DFT results

Ti3VWSi3 (P6322) by DFT (PBE) => energy of mixing ΔE$_{mix}$ (reference states: Ti$_{3}$V$_{2}$Si$_{3}$ and Ti$_{3}$W$_{2}$Si$_{3}$, both in space group P63/mcm) -13.06 meV atom⁻¹